Computed values

Q: What does HSE06 give for K8Ba4Y4Se11SI3Br (space group P21/m)?
A: The theoretical smallest direct gap is 2.74 eV.

Task: estimate the PBEsol result for Ho5Al4 (space group P63/mcm, #193).
Answer: Hubbard-I promotion energy of an f electron into empty conduction states 4.8 eV

Q: What does PBEsol, with HSE06's band energies give for 2H-MoSe2 (space group P63/mmc)?
A: The μ(m*_DOS/m0)^(3/2) for holes is 130 cm²/Vs and the μp in the basal plane of a uniaxial (tetragonal, trigonal or hexagonal) crystal is 180 cm²/Vs.

Task: estimate the r2SCAN result for the Si7As5(102) surface (space group P2/m, #10) (remark: perhaps lowered by a distortion).
Answer: specific surface energy 0.35 J/m^2